{"compound": "VTaO4", "space_group": "Cmmm", "method": "PBE", "remark": "doubtful: it includes the strain energy of another functional's geometry", "formation energy [eV/atom]": -2.64}
{"compound": "Al4AsP3", "space_group": "P-43m", "method": "LAK", "formation energy [eV/atom]": -0.71}